First-principles data

[DFT-PBE] Ba2ZrNbO6 [P4/mmm, no. 123], neutral Li in an interstitial position (Li_i), periodic cell with 30 atoms: density of states within about 0.4 eV of the Fermi level = 0.231 states/eV per atom
[DFT-PBE] Fe2NiGaN [P4/mmm]: density of states within about 0.4 eV of the Fermi level = 0.726 states/eV per atom, spin polarisation near the Fermi level = -39.13 %, largest spin moment on one atom = 1.824 μB
[PBE+SOC] Nb4S5Se3 [P3m1], Cl substituting for S (site 4 of 5), 20% Cl (remark: doubtful: the average over energy may be far from the value at the Fermi level itself, and can even change the other way): density of states within about 0.4 eV of the Fermi level = 0.539 states/eV per atom
[DFT-PBEsol] ordered Zr0.5Ti0.5Si [Pmn21, no. 31], Ta at the Ti position (Ta_Ti), Ta doping level: 25%: density of states within about 0.4 eV of the Fermi level = 0.388 states/eV per atom